DFT results

[r2SCAN+rVV10] bare Si0.5Ge0.5(100), with buckled dimers (p(2×2)), C atom (bonded to F and 2 C; one of 2 alike) of intact adsorbed hexafluorobutadiene, coverage 0.82 per nm² (remark: one random arrangement of the alloy): d_C-F = 1.33 Å, d_min(C–C) = 1.34 Å, longest C–C bond length = 1.50 Å, perpendicular height above the outermost heavy atom of the adsorbate-free substrate = 2.2 Å
[B2GP-PLYP-D3(BJ)//ωB97X-D3(BJ)] gas-phase ion-pair formation e⁻ + Zr(vinyl)(NMe2)3 → Zr(vinyl)(NMe2)2⁺ + NMe2⁻ + e⁻ (remark: not checked against measurements): 0 K thermochemical limit for the reaction = 8.71 eV
[PBEsol on HSE06 geometries] monoclinic ZrO2 (No. 14), F–Nb defect pair (FO–NbZr), charge 0, spin 1, on the O site with 3 Zr at a mean 2.09 Å, about C1 symmetry, nucleus: F with 2 Zr at 2.15 to 2.26 Å and 1 Nb at 2.22 Å, part of the defect, 2.22 Å from the atom with the most spin (remark: in a test radical the isotropic part was over 25% off the all-electron value): Fermi contact hyperfine constant for ¹⁹F = -5.19 MHz, ¹⁹F dipolar hyperfine coupling T (A∥ = A_iso + 2T) = 10.6 MHz
[r2SCAN with a full core hole] amorphous indium gallium zinc oxide with an atomic ratio of In:Ga:Zn = 3:1:1, O atom (neighbours Zn at 1.96 Å (which has 4 O), In at 2.13 Å (6 O), In at 2.13 Å (6 O), In at 2.18 Å (6 O)), defect-free, melt-quenched sample 6, broadened by 1 eV, energy scale aligned to the experimental peak of ZnO (remark: not checked against measurements; a learned potential made the glass): O K-edge absorption intensity at the top of peak 1 of 2 (as a cross section) = 0.92 Mb, O K-edge XAS intensity at the top of peak 2 of 2 (as a cross section) = 1.02 Mb
[r2SCAN] beta-Si3N4, Si–Si defect pair (SiN–SiN), most stable geometry for each charge state (remark: its two charges lie on unlike sites or axes; not checked against measurements): (0/2-) transition level above the valence band = 4.30 eV, dε(0/-2)/dP, referenced to the VBM = -30 meV/GPa, d(EC − ET)/dp, 0/-2 level = 44 meV/GPa
[r2SCAN with half a core hole] In-Ga-O in the amorphous phase (In:Ga at. ratio 1:5), O atom (neighbours Ga at 1.86 Å (which has 4 O), Ga at 1.90 Å (5 O), Ga at 1.90 Å (5 O)), defect-free, melt-quenched sample 6, broadened by 1 eV, energy scale aligned to the experimental peak of ZnO (remark: not checked against measurements; a learned potential made the glass): O K-edge peak absorption cross section (single peak) = 1.68 Mb
[r2SCAN+rVV10] bare Ir(111), band of the antisymmetric deformation of CH3 bonded to N (the higher in wavenumber of 2 such; 2 modes per cell) at the reacting site before the step SiMe3* → SiMe2* + Me* (earlier: SiMe3(NMe2) dissociates at its bond to NMe2), 1.0 nm² cell (remark: such values missed their lab check in r2SCAN+rVV10): lowest harmonic normal-mode frequency within the band = 1453 cm-1, harmonic wavenumber of the highest mode in the band = 1470 cm-1
[RPBE//rev-vdW-DF2] cyclo[CCCHCHCH]* → CHCHCHCC* on the Hf/N-terminated (100) surface of HfN (remark: not checked against measurements): reaction energy for separately adsorbed reactants and products = 0.43 eV
[RPBE on r2SCAN geometries] NiSi (No. 62), vacancy-assisted Ir migration, at a Ni lattice site with a paired Ni vacancy, cell axes ordered b < a < c (remark: not checked against measurements; activation energies built on it missed their lab check): diffusion barrier along [100] = 2.72 eV, upper bound on the migration barrier for three-dimensional diffusion = 2.79 eV, energy of the highest solute–vacancy exchange transition state above the lowest-energy solute–vacancy pair = 2.79 eV
[LDA] B1-phase ZnO with Ca occupying 16.7% of cation sites, zero external stress, random alloy modelled by one Zn40Ca8O48 SQS (remark: the same calculation in HSE06 missed its lab check): calculated E_gap (counting any defect levels) = 1.59 eV
[harmonic transition-state theory on optB88-vdW//rev-vdW-DF2] reaction Pt(CH3)3(Cp)* → Pt(CH2)(CH3)2(Cp)* + H* on Si-terminated PtSi(011) (axes b < a < c) precovered with 3.8 N(CH3)2 per nm², surface cell area 1.58 nm² (remark: the same calculation in rev-vdW-DF2 missed its lab check on clean surfaces' barriers; may be too fast, as any rise to the separated fragments isn't counted): log₁₀ of the forward rate constant kf (s⁻¹) at 200 °C = -3.6, log₁₀ of the forward rate constant kf (s⁻¹) at 300 °C = -0.8, log₁₀ of the forward rate constant kf (s⁻¹) at 400 °C = 1.1, common logarithm of the reaction probability per surface collision from the gas phase at 300 °C, layer blocking not included = -13.1
[harmonic transition-state theory on rev-vdW-DF2] the reaction Al(C2H5)2Cl* → Al(C2H5)Cl* + C2H5* on Al/Ru-terminated RuAl(110) (remark: this method missed its lab check on barriers): log₁₀ of the forward rate constant kf (s⁻¹) at 200 °C = 11.2, log₁₀ of the forward rate constant kf (s⁻¹) at 300 °C = 11.6, log₁₀ of the forward rate constant kf (s⁻¹) at 400 °C = 11.8, log10 of the reverse rate coefficient in s⁻¹ per surface site at 300 °C, for unit coverages of the reacting species = 9.4, log10 of the reactive sticking coefficient at 300 °C = 0.0
[DD-r2SCAN] monoclinic HfO2 (No. 14), Mg–Ta defect pair (MgHf–TaHf), most stable geometry for each charge state (remark: the pair may not be bound; the supercell may bias an open shell's anisotropy; not checked against measurements): linear strain dependence of the formation energy under in-plane biaxial tension on (001), defect charge -3, Fermi level pinned at the valence band edge = -89 meV/%, dE_f/dε (uniaxial stress ∥ [100], tensile ε > 0, q = -3, EF = E_VBM) = -160 meV/%
[r2SCAN] interstitial O in loosely packed, low-density amorphous InGaZnO4 (5.24 g/cm³), charge -2, as an oxide ion, with O bonded to Ga at 1.84 Å, Zn at 1.90 Å, In at 2.15 Å (remark: a learned potential made the glass): highest harmonic vibrational frequency of the defect atoms (host fixed) = 648 cm-1, Bader charge q_Bader of that O = -1.30 e
[HSE06 ΔSCF on r2SCAN+rVV10 geometries] clean β-Ga2O3(010) surface, Si atom (in C3H9Si; bonded to 3 C, and to O of the surface) of reacted SiHMe3 (split into C3H9Si (on O) and H (on Ga)), adsorbate coverage of 0.73 per nm² (remark: its lab check passed, but had no case like this; the surface is metastable, as it has a lower form; other products may be lower): Si 2p3/2 binding energy (referenced to the vacuum level of the adsorbate-free surface, calibrated to one measured line) = 106.58 eV
[r2SCAN] AlP:S (F-43m, N_S = 7.6×10²⁰ cm⁻³, 3.12% of P sites), periodic charge-neutral doping, pristine r2SCAN lattice constants (remark: not checked against measurements): spin-orbit-induced change in the band-filling energy EF − Ec of the undoped host at equivalent rigid-band electron doping = 0.000 eV